Computed values

| compound | case | method | remark | result |
|---|---|---|---|---|
| loss of one H atom from adsorbed HCOOH to the Mo(321) surface, leaving HCOO* and H*, at an iodine precoverage of 5.4 atoms per nm² | surface cell area 1.11 nm² | RPBE//rev-vdW-DF2 | the layer rearranges into a higher form than its reference, and a lower one may exist | reverse activation energy relative to the separately adsorbed products 1.41 eV |
| tetragonal (P42/nmc) Hf0.25Zr0.75O2 with Al on 12.5% of the cation sites and compensating vacancies on 3.12% of the O sites | stress-free, one quasi-random Zr21Hf7Al4O62 cell | HSE | not checked against measurements; the tetragonal cell is distorted, and is tetragonal only on average | ε_∞ (mean) 4.43 |